Relaxed structures from a DFT study of V on Ta's site at the 1/2⟨111⟩ 71° mixed dislocation in Ta (Im-3m)

They can include metastable forms and reference structures, such as a clean host or a free molecule. Learned potentials proposed many of the starting structures, and made any amorphous part.

The defect in the dipole's cell (Ta413V), relaxed in PBEsol with the first 231 atoms held:
414
Lattice="30.8487 0 -0.4737 1.2608 27.9065 0.4453 0 0 8.5265" pbc="T T T"
Ta 14.874 15.332 0.028
Ta 7.152 10.682 0.148
Ta 10.999 13.112 0.087
Ta 7.092 15.407 0.147
Ta 19.155 22.257 0.098
Ta 10.897 8.396 0.165
Ta 3.28 12.8 0.208
Ta 23.549 24.294 0.231
Ta 4.018 3.467 0.433
Ta 8.194 5.916 0.442
Ta 27.9 21.998 0.473
Ta 8.321 1.388 0.553
Ta 12.544 3.618 0.685
Ta 25.194 19.517 0.75
Ta 13.573 13.009 0.996
Ta 13.613 17.757 0.997
Ta 17.624 19.985 0.979
Ta 9.647 20.142 1.04
Ta 5.534 22.376 1.026
Ta 13.698 22.417 1.038
Ta 1.227 24.447 0.955
Ta 9.606 24.735 1.019
Ta 5.402 26.893 0.951
Ta 6.077 8.172 1.098
Ta 9.707 10.812 1.052
Ta 5.829 12.969 1.112
Ta 9.69 15.467 1.05
Ta 5.74 17.719 1.105
Ta 21.946 22.139 1.067
Ta 17.883 24.565 1.094
Ta 13.751 26.983 1.077
Ta 1.963 15.114 1.179
Ta 1.703 19.909 1.154
Ta 26.382 24.253 1.28
Ta 2.677 1.157 1.415
Ta 6.875 3.611 1.431
Ta 30.835 22.162 1.491
Ta 11.108 1.388 1.567
Ta 11.217 5.923 1.664
Ta 31.465 17.425 1.678
Ta 27.564 19.526 1.82
Ta 8.526 8.387 1.937
Ta 16.213 17.662 1.913
Ta 20.225 19.872 1.871
Ta 4.061 24.584 1.924
Ta 8.203 26.988 1.936
Ta 12.26 10.707 1.957
Ta 8.401 13.1 2.016
Ta 12.291 15.434 1.957
Ta 8.356 17.796 2.011
Ta 4.319 20.026 2.043
Ta 12.322 20.127 1.968
Ta 16.417 22.349 1.992
Ta 8.263 22.433 1.974
Ta 12.353 24.729 1.994
Ta 4.626 10.489 2.079
Ta 4.515 15.278 2.082
Ta 24.877 21.99 2.094
Ta 20.705 24.43 2.068
Ta 16.543 26.885 2.065
Ta 5.258 5.752 2.266
Ta 29.218 24.302 2.327
Ta 5.515 1.293 2.397
Ta 9.711 3.66 2.478
Ta 13.907 1.295 2.568
Ta 22.75 19.713 2.738
Ta 30.013 19.743 2.659
Ta 2.568 26.757 2.815
Ta 10.998 13.112 2.929
Ta 14.874 15.332 2.871
Ta 10.988 17.809 2.925
Ta 14.983 20.069 2.899
Ta 2.786 22.284 2.927
Ta 19.155 22.257 2.94
Ta 10.982 22.448 2.926
Ta 6.848 24.683 2.892
Ta 10.978 27.022 2.926
Ta 10.897 8.396 3.007
Ta 7.152 10.682 2.99
Ta 7.092 15.407 2.989
Ta 3.157 17.596 3.046
Ta 6.974 20.103 2.959
Ta 15.106 24.668 2.965
Ta 3.28 12.8 3.051
Ta 23.549 24.294 3.073
Ta 4.018 3.467 3.275
Ta 8.194 5.916 3.284
Ta 27.9 21.998 3.315
Ta 8.321 1.388 3.396
Ta 12.544 3.618 3.527
Ta 25.193 19.517 3.592
Ta 13.573 13.009 3.838
Ta 13.613 17.757 3.839
Ta 17.624 19.985 3.821
Ta 1.227 24.447 3.798
Ta 5.402 26.893 3.793
Ta 6.078 8.172 3.94
Ta 9.707 10.812 3.894
Ta 9.69 15.466 3.893
Ta 5.74 17.719 3.947
Ta 9.647 20.142 3.882
Ta 21.946 22.139 3.909
Ta 5.534 22.376 3.869
Ta 13.698 22.417 3.88
Ta 17.883 24.565 3.937
Ta 9.606 24.735 3.861
Ta 13.751 26.983 3.919
Ta 5.829 12.969 3.954
Ta 1.963 15.114 4.021
Ta 1.703 19.909 3.996
Ta 26.382 24.253 4.122
Ta 2.677 1.157 4.257
Ta 6.875 3.611 4.273
Ta 30.835 22.162 4.333
Ta 11.108 1.388 4.409
Ta 11.216 5.923 4.506
Ta 31.465 17.425 4.52
Ta 27.564 19.526 4.662
Ta 20.225 19.872 4.714
Ta 8.527 8.387 4.779
Ta 12.26 10.707 4.799
Ta 12.291 15.434 4.799
Ta 16.213 17.662 4.755
Ta 12.322 20.127 4.81
Ta 16.417 22.349 4.834
Ta 8.263 22.433 4.816
Ta 4.061 24.584 4.767
Ta 12.353 24.729 4.836
Ta 8.203 26.988 4.778
Ta 4.626 10.489 4.921
Ta 8.401 13.1 4.858
Ta 4.515 15.278 4.924
Ta 8.356 17.796 4.853
Ta 4.319 20.026 4.885
Ta 24.877 21.99 4.937
Ta 20.705 24.43 4.911
Ta 16.543 26.885 4.907
Ta 5.258 5.752 5.108
Ta 5.515 1.293 5.239
Ta 29.218 24.302 5.169
Ta 9.711 3.66 5.32
Ta 13.907 1.295 5.41
Ta 30.013 19.743 5.501
Ta 22.75 19.713 5.581
Ta 14.874 15.332 5.713
Ta 14.984 20.069 5.741
Ta 6.848 24.683 5.734
Ta 2.568 26.757 5.657
Ta 10.897 8.396 5.849
Ta 7.152 10.682 5.833
Ta 10.999 13.113 5.771
Ta 7.092 15.407 5.831
Ta 10.988 17.809 5.767
Ta 6.974 20.103 5.801
Ta 2.786 22.284 5.769
Ta 19.155 22.257 5.782
Ta 10.982 22.448 5.768
Ta 15.106 24.668 5.807
Ta 10.978 27.022 5.768
Ta 3.28 12.8 5.893
Ta 3.157 17.596 5.889
Ta 23.549 24.295 5.915
Ta 4.018 3.467 6.117
Ta 8.194 5.916 6.127
Ta 8.321 1.388 6.238
Ta 27.899 21.998 6.158
Ta 12.544 3.618 6.369
Ta 25.194 19.517 6.434
Ta 1.227 24.447 6.64
Ta 5.402 26.893 6.635
Ta 9.707 10.812 6.736
Ta 13.573 13.009 6.68
Ta 9.69 15.467 6.735
Ta 13.613 17.757 6.681
Ta 17.624 19.985 6.663
Ta 9.647 20.142 6.724
Ta 5.534 22.376 6.711
Ta 13.698 22.417 6.722
Ta 9.606 24.735 6.703
Ta 6.077 8.172 6.782
Ta 5.829 12.969 6.796
Ta 5.74 17.719 6.789
Ta 1.703 19.909 6.838
Ta 21.946 22.139 6.751
Ta 17.883 24.565 6.779
Ta 13.751 26.983 6.761
Ta 1.963 15.114 6.864
Ta 26.382 24.253 6.964
Ta 2.677 1.157 7.099
Ta 6.875 3.611 7.115
Ta 30.835 22.162 7.175
Ta 11.108 1.388 7.251
Ta 11.217 5.923 7.347
Ta 31.465 17.425 7.362
Ta 27.564 19.526 7.504
Ta 8.527 8.387 7.621
Ta 12.26 10.707 7.641
Ta 12.291 15.434 7.642
Ta 16.213 17.662 7.598
Ta 20.225 19.872 7.555
Ta 4.061 24.584 7.609
Ta 8.203 26.988 7.62
Ta 8.401 13.1 7.7
Ta 8.356 17.796 7.695
Ta 4.319 20.026 7.727
Ta 12.322 20.127 7.653
Ta 16.417 22.349 7.676
Ta 8.263 22.433 7.659
Ta 12.353 24.729 7.678
Ta 16.543 26.885 7.75
Ta 4.626 10.49 7.763
Ta 4.515 15.278 7.767
Ta 24.877 21.99 7.778
Ta 20.705 24.43 7.752
Ta 5.258 5.752 7.95
Ta 29.218 24.303 8.01
Ta 5.515 1.293 8.081
Ta 9.712 3.66 8.162
Ta 13.907 1.295 8.252
Ta 30.014 19.743 8.343
Ta 22.751 19.713 8.422
Ta 2.568 26.757 8.5
Ta 10.988 17.809 8.61
Ta 6.974 20.103 8.643
Ta 14.983 20.069 8.584
Ta 2.786 22.284 8.612
Ta 10.982 22.448 8.611
Ta 6.848 24.683 8.577
Ta 15.106 24.668 8.65
Ta 10.978 27.022 8.611
Ta 3.157 17.596 8.731
Ta 22.343 0.932 -0.165
Ta 18.212 3.349 -0.182
Ta 30.35 10.193 -0.193
Ta 30.262 14.942 -0.198
Ta 26.484 3.182 -0.101
Ta 22.401 5.504 -0.128
Ta 30.556 5.539 -0.114
Ta 26.435 7.771 -0.13
Ta 18.474 7.927 -0.061
Ta 22.484 10.145 -0.089
Ta 26.399 12.441 -0.134
Ta 22.519 14.9 -0.084
Ta 30.69 1.022 -0.036
Ta 14.783 10.531 0.032
Ta 18.662 12.711 -0.027
Ta 3.539 8.005 0.233
Ta 19.364 26.752 0.203
Ta 27.771 26.526 0.362
Ta 16.732 1.162 0.71
Ta 25.115 0.894 0.832
Ta 20.99 3.248 0.787
Ta 25.106 5.472 0.834
Ta 16.941 5.657 0.818
Ta 29.113 7.811 0.793
Ta 25.099 10.093 0.835
Ta 28.997 12.504 0.768
Ta 25.092 14.796 0.829
Ta 28.939 17.229 0.766
Ta 29.243 3.232 0.866
Ta 21.12 7.844 0.86
Ta 17.315 10.372 0.937
Ta 21.221 12.574 0.882
Ta 17.433 15.197 0.94
Ta 21.311 17.378 0.882
Ta 13.343 8.198 1.019
Ta 2.085 10.318 1.183
Ta 22.187 26.618 1.189
Ta 2.457 5.63 1.302
Ta 30.577 26.622 1.361
Ta 19.552 1.029 1.689
Ta 15.391 3.483 1.689
Ta 27.728 10.114 1.745
Ta 27.688 14.809 1.742
Ta 27.888 0.93 1.823
Ta 23.742 3.19 1.763
Ta 27.823 5.482 1.782
Ta 19.683 5.568 1.765
Ta 23.771 7.784 1.826
Ta 19.885 10.244 1.844
Ta 23.803 12.469 1.799
Ta 19.974 15.049 1.848
Ta 23.832 17.202 1.8
Ta 15.873 8.04 1.887
Ta 16.12 12.86 1.907
Ta 0.726 12.634 2.148
Ta 0.923 7.888 2.185
Ta 24.985 26.526 2.19
Ta 1.181 3.331 2.306
Ta 30.261 14.942 2.645
Ta 22.343 0.935 2.678
Ta 26.48 3.19 2.744
Ta 18.215 3.351 2.662
Ta 22.4 5.501 2.717
Ta 30.553 5.54 2.729
Ta 14.15 5.773 2.691
Ta 26.44 7.771 2.714
Ta 30.347 10.192 2.65
Ta 26.395 12.434 2.711
Ta 26.385 17.098 2.705
Ta 30.689 1.022 2.806
Ta 18.484 7.927 2.784
Ta 22.483 10.149 2.756
Ta 18.664 12.709 2.815
Ta 22.52 14.897 2.759
Ta 18.781 17.538 2.821
Ta 14.784 10.531 2.875
Ta 19.364 26.752 3.046
Ta 3.539 8.005 3.075
Ta 27.772 26.527 3.204
Ta 16.733 1.163 3.552
Ta 20.992 3.251 3.634
Ta 29.111 7.812 3.64
Ta 28.995 12.503 3.609
Ta 28.939 17.23 3.609
Ta 25.115 0.898 3.673
Ta 29.24 3.235 3.707
Ta 25.085 5.509 3.69
Ta 16.945 5.658 3.66
Ta 21.164 7.844 3.717
Ta 25.08 10.058 3.69
Ta 21.222 12.574 3.727
Ta 25.093 14.794 3.67
Ta 21.311 17.377 3.724
Ta 17.318 10.37 3.778
Ta 17.434 15.197 3.782
Ta 13.342 8.198 3.86
Ta 2.084 10.318 4.025
Ta 22.188 26.619 4.031
Ta 2.456 5.63 4.144
Ta 30.577 26.622 4.203
Ta 19.553 1.031 4.533
Ta 15.392 3.483 4.531
Ta 23.741 3.195 4.604
Ta 27.818 5.488 4.624
Ta 19.689 5.571 4.607
V 23.77 7.78 4.629
Ta 27.725 10.112 4.586
Ta 23.801 12.464 4.641
Ta 27.688 14.81 4.583
Ta 23.832 17.202 4.641
Ta 27.888 0.929 4.664
Ta 15.871 8.041 4.728
Ta 19.89 10.246 4.686
Ta 16.121 12.859 4.749
Ta 19.975 15.048 4.691
Ta 0.921 7.888 5.028
Ta 0.726 12.634 4.99
Ta 24.985 26.526 5.032
Ta 1.181 3.331 5.148
Ta 22.343 0.936 5.521
Ta 18.216 3.352 5.503
Ta 22.425 5.541 5.542
Ta 14.151 5.773 5.533
Ta 26.393 7.773 5.541
Ta 30.347 10.191 5.493
Ta 26.398 12.439 5.547
Ta 30.261 14.942 5.487
Ta 26.384 17.098 5.547
Ta 30.689 1.023 5.648
Ta 26.483 3.185 5.579
Ta 30.553 5.541 5.571
Ta 18.476 7.928 5.619
Ta 22.501 10.113 5.584
Ta 22.52 14.897 5.601
Ta 14.784 10.531 5.717
Ta 18.665 12.71 5.658
Ta 18.781 17.538 5.663
Ta 3.539 8.005 5.917
Ta 19.364 26.752 5.888
Ta 27.771 26.527 6.046
Ta 16.734 1.163 6.394
Ta 25.114 0.897 6.515
Ta 29.24 3.234 6.549
Ta 20.996 3.257 6.468
Ta 25.108 5.47 6.515
Ta 16.944 5.658 6.502
Ta 21.116 7.844 6.542
Ta 29.104 7.811 6.475
Ta 25.101 10.097 6.516
Ta 28.995 12.502 6.452
Ta 25.093 14.794 6.512
Ta 28.939 17.23 6.45
Ta 17.317 10.37 6.62
Ta 21.224 12.57 6.565
Ta 17.434 15.198 6.624
Ta 21.311 17.377 6.566
Ta 13.342 8.198 6.702
Ta 2.084 10.318 6.867
Ta 22.187 26.619 6.873
Ta 2.456 5.631 6.986
Ta 30.577 26.622 7.045
Ta 19.554 1.032 7.373
Ta 23.738 3.191 7.446
Ta 15.391 3.483 7.372
Ta 19.684 5.566 7.449
Ta 23.771 7.783 7.433
Ta 27.729 10.111 7.428
Ta 27.689 14.811 7.426
Ta 27.889 0.927 7.507
Ta 27.823 5.485 7.466
Ta 19.887 10.248 7.527
Ta 23.8 12.47 7.483
Ta 19.975 15.047 7.533
Ta 23.832 17.202 7.483
Ta 15.87 8.04 7.571
Ta 16.121 12.859 7.591
Ta 0.726 12.634 7.832
Ta 0.92 7.888 7.869
Ta 24.985 26.526 7.874
Ta 1.181 3.331 7.989
Ta 14.149 5.773 8.375
Ta 26.385 17.099 8.39
Ta 18.781 17.538 8.505

The defect in the perfect supercell (Ta215V), relaxed in PBEsol with the first 36 atoms held:
216
Lattice="21.4369 0 -0.9474 12.0583 20.8855 0 0 0 8.5265" pbc="T T T"
Ta 8.039 9.283 0
Ta 12.058 11.603 0
Ta 24.117 13.924 0
Ta 20.097 16.244 0
Ta 10.719 9.283 0.947
Ta 6.699 11.603 0.947
Ta 18.757 13.924 0.947
Ta 22.777 16.244 0.947
Ta 9.379 6.962 1.895
Ta 9.379 11.603 1.895
Ta 21.437 13.924 1.895
Ta 21.437 18.565 1.895
Ta 8.039 9.283 2.842
Ta 12.058 11.603 2.842
Ta 24.117 13.924 2.842
Ta 20.097 16.244 2.842
Ta 10.719 9.283 3.79
Ta 6.699 11.603 3.79
Ta 18.757 13.924 3.79
Ta 22.777 16.244 3.79
Ta 9.379 6.962 4.737
Ta 9.379 11.603 4.737
Ta 21.437 13.924 4.737
Ta 21.437 18.565 4.737
Ta 8.039 9.283 5.684
Ta 12.058 11.603 5.684
Ta 24.117 13.924 5.684
Ta 20.097 16.244 5.684
Ta 10.719 9.283 6.632
Ta 6.699 11.603 6.632
Ta 18.757 13.924 6.632
Ta 22.777 16.244 6.632
Ta 9.379 6.962 7.579
Ta 9.379 11.603 7.579
Ta 21.437 13.924 7.579
Ta 21.437 18.565 7.579
Ta 21.412 0.043 -0.932
Ta 25.452 6.958 -0.947
Ta 8.037 0.001 -0.001
Ta 16.088 0.006 0
Ta 4.011 2.32 -0.002
Ta 12.062 2.321 0
V 20.096 2.32 -0.002
Ta 8.037 4.641 -0.001
Ta 16.089 4.635 -0.001
Ta 24.105 4.634 -0.001
Ta 20.097 6.949 -0.001
Ta 12.061 6.961 0
Ta 16.08 9.279 -0.002
Ta 24.114 9.279 0.001
Ta 20.098 11.6 0
Ta 8.04 13.926 -0.001
Ta 16.077 13.924 0
Ta 28.138 16.248 -0.001
Ta 12.058 16.25 0
Ta 16.073 18.568 0
Ta 24.119 18.566 0
Ta 32.156 18.578 -0.001
Ta 2.669 0.006 0.946
Ta 10.72 0.001 0.947
Ta 18.782 0.043 0.93
Ta 6.696 2.321 0.946
Ta 14.745 2.321 0.947
Ta 22.727 2.32 0.93
Ta 10.72 4.641 0.947
Ta 18.783 4.597 0.929
Ta 6.697 6.961 0.947
Ta 14.743 6.958 0.946
Ta 22.773 6.955 0.947
Ta 18.758 9.277 0.946
Ta 14.738 11.603 0.947
Ta 22.776 11.601 0.948
Ta 10.718 13.927 0.947
Ta 26.797 13.925 0.947
Ta 14.736 16.247 0.948
Ta 30.816 16.251 0.947
Ta 18.755 18.566 0.947
Ta 26.801 18.569 0.946
Ta 5.354 0.003 1.893
Ta 13.402 0.003 1.895
Ta 21.433 0.005 1.895
Ta 9.378 2.321 1.894
Ta 17.424 2.32 1.895
Ta 5.354 4.638 1.893
Ta 13.403 4.639 1.895
Ta 21.433 4.635 1.893
Ta 17.424 6.951 1.888
Ta 25.452 6.958 1.895
Ta 5.357 9.281 1.895
Ta 13.4 9.281 1.894
Ta 21.436 9.277 1.895
Ta 17.418 11.601 1.894
Ta 25.456 11.602 1.895
Ta 13.397 13.926 1.895
Ta 17.415 16.246 1.895
Ta 25.458 16.246 1.894
Ta 13.394 18.571 1.894
Ta 29.482 18.577 1.888
Ta 8.037 0.001 2.841
Ta 16.084 0.003 2.841
Ta 4.006 2.32 2.835
Ta 12.059 2.321 2.844
Ta 20.097 2.321 2.803
Ta 8.037 4.641 2.841
Ta 16.085 4.638 2.84
Ta 24.111 4.635 2.84
Ta 12.06 6.961 2.842
Ta 20.096 6.954 2.84
Ta 16.08 9.279 2.84
Ta 24.116 9.281 2.844
Ta 20.097 11.601 2.842
Ta 8.039 13.926 2.841
Ta 16.077 13.924 2.842
Ta 28.139 16.248 2.84
Ta 12.058 16.25 2.842
Ta 16.074 18.568 2.843
Ta 24.119 18.566 2.841
Ta 32.154 18.573 2.841
Ta 2.674 0.005 3.788
Ta 10.719 0.001 3.789
Ta 18.762 0.009 3.785
Ta 6.695 2.321 3.787
Ta 14.742 2.321 3.792
Ta 22.767 2.32 3.784
Ta 10.719 4.641 3.789
Ta 18.763 4.633 3.783
Ta 6.697 6.961 3.789
Ta 14.74 6.96 3.788
Ta 22.774 6.957 3.792
Ta 18.758 9.28 3.787
Ta 14.738 11.602 3.789
Ta 22.776 11.601 3.79
Ta 10.718 13.927 3.789
Ta 26.797 13.925 3.789
Ta 14.737 16.246 3.791
Ta 18.756 18.566 3.789
Ta 26.798 18.567 3.787
Ta 5.357 0.001 4.735
Ta 13.4 0.001 4.738
Ta 21.432 0.009 4.74
Ta 9.379 2.321 4.736
Ta 17.427 2.321 4.739
Ta 5.357 4.64 4.735
Ta 13.4 4.64 4.738
Ta 21.432 4.632 4.74
Ta 17.42 6.958 4.732
Ta 5.358 9.281 4.737
Ta 13.399 9.281 4.736
Ta 21.437 9.279 4.738
Ta 17.418 11.602 4.736
Ta 25.456 11.602 4.737
Ta 13.398 13.925 4.737
Ta 9.379 16.247 4.735
Ta 17.416 16.245 4.737
Ta 25.458 16.246 4.736
Ta 13.396 18.569 4.74
Ta 29.478 18.569 4.733
Ta 8.038 0.001 5.684
Ta 16.084 0.006 5.685
Ta 4.015 2.321 5.679
Ta 12.062 2.321 5.686
Ta 20.097 2.32 5.72
Ta 8.038 4.641 5.684
Ta 16.084 4.636 5.684
Ta 24.109 4.638 5.684
Ta 4.017 6.96 5.686
Ta 12.06 6.961 5.685
Ta 20.099 6.954 5.684
Ta 16.079 9.281 5.682
Ta 24.114 9.278 5.686
Ta 20.098 11.601 5.684
Ta 8.04 13.925 5.684
Ta 16.077 13.924 5.685
Ta 12.058 16.247 5.686
Ta 28.137 16.246 5.682
Ta 16.076 18.566 5.685
Ta 24.118 18.566 5.684
Ta 32.157 18.573 5.684
Ta 2.673 0.003 6.631
Ta 10.72 0.001 6.632
Ta 18.761 0.007 6.631
Ta 6.697 2.321 6.629
Ta 14.751 2.321 6.637
Ta 22.77 2.321 6.629
Ta 10.72 4.641 6.632
Ta 18.761 4.636 6.63
Ta 22.77 6.95 6.637
Ta 6.697 6.961 6.632
Ta 14.742 6.958 6.63
Ta 18.759 9.277 6.63
Ta 14.738 11.602 6.631
Ta 22.777 11.601 6.632
Ta 10.719 13.926 6.632
Ta 26.797 13.925 6.631
Ta 14.736 16.248 6.633
Ta 30.816 16.25 6.631
Ta 18.755 18.566 6.632
Ta 26.801 18.569 6.63
Ta 5.354 0.002 7.577
Ta 13.403 0.003 7.579
Ta 9.379 2.321 7.578
Ta 17.466 2.321 7.593
Ta 5.354 4.639 7.578
Ta 13.403 4.639 7.579
Ta 21.411 4.596 7.595
Ta 17.422 6.955 7.578
Ta 5.358 9.281 7.58
Ta 13.4 9.281 7.579
Ta 21.437 9.276 7.579
Ta 17.419 11.601 7.578
Ta 25.456 11.602 7.579
Ta 13.398 13.925 7.579
Ta 17.415 16.246 7.58
Ta 25.459 16.246 7.578
Ta 13.391 18.577 7.585
Ta 29.48 18.572 7.578
